Computed values

compound  symmetry  case  functional  remark  result
a free-standing (110) film of 7 cation layers cut from monoclinic (P21/c) Hf0.5Zr0.5O2  -  Hf and Zr in alternate planes, bare  r²SCAN+rVV10  this method missed its lab check  relative change in interlayer spacing from the bulk value for cation layers 1 and 2 (layer 1 at the face with the higher vacuum level) -12.8 %; relative change in interlayer spacing from the bulk value for cation layers 2 and 3 (layer 1 at the face with the higher vacuum level) 9.5 %; relative change in interlayer spacing from the bulk value for cation layers 3 and 4 (layer 1 at the face with the higher vacuum level) -1.5 %; relative change in interlayer spacing from the bulk value for cation layers 4 and 5 (layer 1 at the face with the higher vacuum level) -1.8 %; relative change in interlayer spacing from the bulk value for cation layers 5 and 6 (layer 1 at the face with the higher vacuum level) 6.1 %; relative change in interlayer spacing from the bulk value for cation layers 6 and 7 (layer 1 at the face with the higher vacuum level) -15.2 %
alpha-quartz O₂Si  -  Ag replacing Si, charge-state-specific ground-state geometry  HSEsol  the supercell may bias an open shell's anisotropy; not checked against measurements  lowest principal value of the force dipole tensor at defect charge q = -2, Fermi level at the top of the valence band (positive when it dilates the crystal) 0.4 eV; elastic dipole tensor, middle principal component, q = -2, EF at VBM, positive if the defect expands the lattice 2.4 eV; P_max(q = -2, EF = E_VBM), largest eigenvalue of the elastic dipole tensor (positive = expansion) 9.2 eV
amorphous Al₂O₃ surface bearing 7.2 OH groups per nm²  -  reaction EtI → I* + C2H5* (EtI = iodoethane), lateral cell area 1.11 nm², under 10 Pa of gas  transition-state theory on ωB97M-V//r²SCAN+rVV10  r2SCAN+rVV10 missed its lab check on sticking probabilities; one patch of a glass that a learned potential made; other bonds change too; the product can fall back, so it assumes a further step that takes 1 s; the slab has a lower form; with estimated vibrations  log10(net TOF / s⁻¹) at 150 °C, without competing reactions -10.6; log10(net TOF / s⁻¹) at 250 °C, without competing reactions -9.9; log10(net TOF / s⁻¹) at 350 °C, without competing reactions -10.5; log10(net TOF / s⁻¹) at 450 °C, without competing reactions -10.9
amorphous InGaZnO₄  -  O atom (bonded to 2 Ga and 1 Zn at 1.93 to 1.97 Å), melt-quench model no. 4, without defects  r²SCAN with semicore states  such values missed their lab check; a learned potential made the glass  nuclear quadrupole coupling constant C_Q of ¹⁷O 5.39 MHz
short-circuited Rh/o-HfO₂/Rh heterostructure (polar Pca2_1 phase, all layers (111)-oriented)  -  film: 6 cation layers, single domain, electrodes: FCC Rh strained to film, interfaces: abrupt, polarization reference: cubic fluorite  PBEsol on r²SCAN+rVV10 geometries  the same calculation in r2SCAN+rVV10 missed its lab check; includes any change in the interface's bonding  Φn(P away from electrode) − Φn(P toward electrode) -0.11 eV
otherwise H-terminated Si(001)-(2×1)  -  reaction B2H6(g) → BH3* + BH3(g) (dissociative adsorption; one BH3 stays on the Si atom) at the two atoms of one dimer (bare Si and bare As), A = 2.36 nm² per surface cell  HSE06-D3(BJ)//r²SCAN+rVV10  not checked against measurements  binding energy before reaction (negative if bound) -0.27 eV; energy of the separated products relative to the separated reactants 1.20 eV
Ga dangling bond (backed by two Sb and one O) with added H near the interface of Al2O3 on Ga-terminated GaSb(001)  -  0.0 Å beneath interface 1 in GaSb, upper cation-terminated (001) GaSb–Al₂O₃ interface  HISS  one site in one model; a lower structure may be missing; not checked against measurements  energy required to remove the H atom to a free neutral atom at fixed defect charge 0 3.04 eV; binding energy (BE) relative to gas-phase atomic H (EF − E_VBM = 0 in GaSb, positive means bound) 2.38 eV; E_bind(H) (isolated-atom reference, exothermic positive, EF at midgap of GaSb) 2.82 eV; H removal energy referenced to the free atom at EF = Ev + Eg of GaSb (positive if bound) 2.63 eV
(0001) face of beta-Si₃N₄ bearing 6.0 NH₂ and 6.0 NH species per square nanometre  -  F atom (in F5H5HfN3W; bonded to W) of the adsorbed product of the step Hf-N-H* + WF6 → Hf-N-WF5* + HF (earlier: HfCl4 binds at N-H and loses Cl as HCl, then NH3 replaces the grafted group's Cl with NH2, releasing HCl (three times)), adsorbed at a surface density of 0.67 × 10¹⁴ per cm²  r²SCAN ΔSCF on r²SCAN+rVV10 geometries  its lab check passed, but had no case like this; the product may have lower forms  binding energy Eb of the fluorine 1s level with respect to the vacuum level of the surface without adsorbates (calibrated to one measured line) 687.61 eV
hydroxylated monoclinic ZrO2(-111), with 4.5 bridging OH per nm²  -  reaction [C6H5N]H* + MoO2Cl2 → [C6H5N]MoO2Cl* + HCl at a full inhibitor layer of aniline (bound by aniline + OH* → C6H6N* + H2O; 2.3 per nm²), less one molecule per cell,, 1.33 nm² cell, gas at 10 Pa  transition-state theory on optB88-vdW//r²SCAN+rVV10  not checked against measurements; an upper limit; with estimated vibrations  log10(net TOF / s⁻¹) at 250 °C, without competing reactions 4.2; log10(net TOF / s⁻¹) at 400 °C, without competing reactions 4.2; log10(net TOF / s⁻¹) at 550 °C, without competing reactions 4.1
two-atom system of uncharged Ca and Tc in free space  -  lowest electronic state found, relative to the separated-atom limit  scalar-relativistic Hartree-Fock  not checked against measurements  pair potential V(r) at r = 1.2 Å 53.20 eV; pair potential V(r) at r = 1.3 Å 35.74 eV; pair potential V(r) at r = 1.4 Å 24.32 eV; pair potential V(r) at r = 1.5 Å 16.94 eV; pair potential V(r) at r = 1.6 Å 11.95 eV; pair potential V(r) at r = 1.8 Å 6.527 eV
Ir6 cluster adsorbed on monolayer MoSe₂  -  prior to any reaction with the substrate  PBEsol  the same calculation in r2SCAN+rVV10 missed its lab check  energy of the heaped or upright form less the flat-lying form -1.47 eV
Ca2Ir2Si  C2/c  r2SCAN structure, axes b < c < a  HSE06 + Boltzmann transport with a constant relaxation time  the same calculation in r2SCAN missed its lab check on Hall coefficients for a constant mean free path; so anisotropic that a polycrystal's value can lie far from the mean  ordinary RH at 295 K (low-field limit, directional average, negative if electron-like) 2.55 ×10⁻¹⁰ m³/C
bare Ru(0001) surface  -  reaction [C4H9S]* + Hf(MeCp)2Me(OMe) → Me* + [C4H9S]Hf(MeCp)2(OMe) (Hf(MeCp)2Me(OMe) = methoxo(methyl)bis(methylcyclopentadienyl)hafnium) at a full inhibitor layer of butanethiol (bound by BuSH → C4H9S* + ½ H2; 5.7 per nm²), less one molecule per cell,, lateral cell area 1.57 nm², under 10 Pa of gas  transition-state theory on rev-vdW-DF2//r²SCAN+rVV10  not checked against measurements; from a constrained structure, not a true saddle; the final products' energy is unknown; with estimated vibrations  log10(net TOF / s⁻¹) at 150 °C, without competing reactions -44.4; log10(net TOF / s⁻¹) at 250 °C, without competing reactions -36.7; log10(net TOF / s⁻¹) at 350 °C, without competing reactions -31.5
decomposition of chemisorbed or physisorbed Si₃H₈ to surface-bound SiH₃SiH₂SiH₂ and H on Ni/Si-terminated NiSi(111)  -  -  r²SCAN+rVV10//rev-vdW-DF2  not checked against measurements  reaction energy with each species adsorbed separately -1.47 eV
OH adsorbed on hydroxylated rutile SnO2(110), with 4.7 terminal OH and 4.7 bridging OH per nm²  -  not dissociated, surface concentration 0.78E14 cm-2  ωB97M-V//r²SCAN+rVV10  not checked against measurements; depends on the slab's thickness; at best metastable, as a reacted form is lower in r2SCAN+rVV10  binding energy to the surface (negative if bound) -0.23 eV
In-Ga-Zn oxide (amorphous, 1:3:2 metal atomic ratio)  -  Ga atom (bonded to 4 O; 3.74 Å from the defect) at an O vacancy (charge 0; the missing O was bonded to 2 In, 1 Ga and 1 Zn; nearest metals In at 1.4 Å, Ga at 1.6 Å, In at 2.5 Å, Zn at 2.6 Å and Ga at 3.7 Å)  r2SCAN  such values missed their lab check; a learned potential made the glass  C_Q (e²qQ/h) of ⁷¹Ga -20.1 MHz; asymmetry parameter η of the electric field gradient tensor 0.40